Ba2ScVO6 (Cmc21)
functional: r²SCAN+rVV10
density: 4.68 g/cm³
energy above competing phases: 115 meV/atom
cohesive energy: 6.32 eV/atom

HfB (R-3m)
functional: PBE
formation energy: -0.73 eV/atom
measured: HfB (phase not stated): formation enthalpy -47 kcal/mol (298 K)

LuAlO3 (Pnma)
functional: a fit to the RPA's screening (on r²SCAN's bands)
inverse range of the screening: 1.52 Å⁻¹

Ra$_{2}$AcNbO$_{6}$ (C2/m)
functional: HSE06
calculated least direct gap: 4.62 eV
density: 8.39 g/cm³
energy above competing phases: 15 meV/atom

SrZrO$_{3}$ (Cmcm)
functional: HSE06
calculated band gap: 5.09 eV

YBeScO$_{4}$ (Pnma)
functional: diffusion Monte Carlo on cohesion (with LDA's fixed nodes)
cohesive energy by diffusion Monte Carlo: 6.94 eV per atom

LiBeBO$_{3}$ (P6$_{3}$/m)
functional: r2SCAN
formation energy: -2.64 eV/atom

Er$_{2}$Rh$_{5}$Zn$_{3}$ (R-3m)
functional: r2SCAN
remark: 4f moments left out
magnetic moment: 0.00 μB/atom